DFT results

CoNiSe2 in P-3m1, trigonal, biaxial ε∥ = +2%, (0001) plane
functional: PET-OMat-S (machine-learned potential)
strain energy per atom: 6.335 meV/atom
average of the two in-plane principal stresses (tension taken as positive): 3.300 GPa